Calculated properties

PET-MAD-S 1.6 (machine-learned potential) run on AgCdSn (I4mm) (remark: without LO-TO splitting) finished: top zone-centre optical mode = 116 1/cm